With DFT-PBEsol, we obtain for a neutral Pt-on-Ga antisite (PtGa) in BaPt2Ga2 (I4/mmm, tetragonal) (25-atom cell, from the pure elements) a formation enthalpy of 1.0 eV.
Calculations on ZrNi2Zn3 (P6/mmm) with MS-B86bl yield a D(E) averaged from about 0.4 eV below to about 0.4 eV above EF of 0.566 states/eV per atom.
Calculations on a Zn atom occupying a Zr lattice site (ZnZr) in AlB2-type ZrB2 (1 in 8) with DFT-r2SCAN yield an a of 3.142 angstrom, a unit cell dimension c of 3.577 angstrom, a mean dopant-site bond length (CN = 12) of 2.545 angstrom and a per-atom volume change ΔV/V0 of -0.917 %.
Calculations on a sheet of ZrSn2S6 (P-31m) (1 layer) with rVV10 yield an electron effective mass of 0.37 m₀.
Calculations on the (010) surface of Mg2PtPd3 (Cmmm) (18.2 Å film) with HSEsol yield a D(E) averaged from about 0.2 eV below to about 0.2 eV above EF of 0.298 states/eV per atom.
With DFT-HSE06, we obtain for the (001) surface of MoAl (Fd-3m) (7.7 Å film) a work function φ of 4.0 eV.
With HSE03, we obtain for the (11-20) face of Al5P2Sb3 (R3m, rhombohedral) (8.3 Å film) a theoretical E_gap of 1.3 eV.
With DFT-HSE06, we obtain for the (10-10) face of LiTl2TiCl6 (P-3m1, trigonal) (17.8 Å film) a mean nearest-neighbour (NN) spacing of 2.599 angstrom, a slab thickness between the outermost nuclei of 16.15 angstrom and a shortest nearest-neighbor distance of 2.367 angstrom.
Calculations on KCdSbCl6 (P312) with N12 yield an average ε∞ of 3.101, a static refractive index n(0) averaged over directions of 1.761 and an extraordinary minus ordinary refractive index of -0.175.
With PET-OMAD-S (machine-learned potential), we obtain for In4AsPSb2 (I-4, tetragonal) a bulk modulus B0 of 48 GPa.
Calculations on Fe2GaAl (Pm-3m, cubic) with rMS-RPBEl yield a D(E) averaged from about 0.4 eV below to about 0.4 eV above EF of 0.837 states/eV per atom, a DOS spin polarization near EF of -60.19 % and a maximum atom-resolved spin moment of 0.782 μ_B.
Calculations on the (110) surface of Y3CoTe (P21/m) (10.4 Å film) with SG4 yield a theoretical E_gap of 0.0 eV.
With DFT-PBEsol, we obtain for Ga substituting for Pd (11-fold site) in Pd2Si (P31m) (1 in 18) a substitution energy E_sub of 1.2 eV.
Calculations on a two-dimensional crystal of V2O5 (C2/m, monoclinic) (1 layer) with DFT (LDA) yield an ionization potential (IP) of 9.0 eV.
Calculations on a neutral Al vacancy defect (VAl) in Hf4GaAlN2 (P-6m2, hexagonal) (32-atom cell) with DFT-r2SCAN yield a D(E) averaged from about 0.4 eV below to about 0.4 eV above EF of 0.383 states/eV per atom.
With CHGNet 0.3.0 (machine-learned potential), we obtain for the (001) face of Sr2CrN3 (P-1, triclinic) (18.1 Å film) a surface energy σ of 0.4 J m-2.
With r2SCAN+D3(BJ), we obtain for YCu2Bi2Te2O4 (I4/mmm) a D(E) averaged from about 0.4 eV below to about 0.4 eV above EF of 0.161 states/eV per atom.
Calculations on Cd4HgS2Se3 (Cm, monoclinic) with BLYP+D3 (remark: doubtful: it includes the strain energy of another functional's geometry) yield a ΔHf of -0.7 eV per atom.
With DFT-r2SCAN, we obtain for a neutral Ni-on-Sc antisite (NiSc) in ScNi2Ga (Fm-3m, cubic) (32-atom cell, from the pure elements) a formation enthalpy of 1.7 eV.
With vdW-DF-cx, we obtain for the (110) face of MgHfNiZn (F-43m, cubic) (6.7 Å film) a work function φ of 3.7 eV.
With DFT-PBEsol, we obtain for Zr4Au4AlGa3 (P-43m, cubic) (remark: doubtful) a static dielectric constant ε0 of 25.
With HISS, we obtain for ZrIn2Al (I4/mmm, tetragonal) a theoretical E_gap of 0.0 eV.
Calculations on the (10-10) face of LaPt4Zn2Al (R-3m, rhombohedral) (6.2 Å film) with DFT-HSE06 yield a work function φ of 4.0 eV.
Calculations on Ta2Nb2CN3 (P-3m1, trigonal) with DFT-r2SCAN yield an a of 3.114 angstrom, a unit cell dimension c of 10.52 angstrom, a calculated density of 11.32 g/cm³, a mean nearest-neighbour (NN) spacing of 2.180 angstrom and a shortest nearest-neighbor distance of 2.159 angstrom.